{"compound": "Ga-substituted m-phase ZrO2 (P21/c) with a Ga cation fraction of 6.25% and a compensating O-vacancy fraction of 1.56%", "system": "in-plane lattice fixed to the polar phase's (001) plane at -3% biaxial strain, most stable orientation of this phase, one Zr30Ga2O63 special quasirandom structure", "method": "r²SCAN+rVV10", "mean Born effective charge of Ga [e]": 3.51, "mean Born effective charge of Zr [e]": 5.28, "mean Born effective charge of O [e]": -2.63}